Calculated properties

crystal	case	method	remark	final-state energy with products adsorbed, relative to reactants at infinite separation [eV]
bare Ru(0001) surface	reaction NH3 → NH2* + H*, 1.01 nm² cell	r²SCAN+rVV10	not checked against measurements	-1.50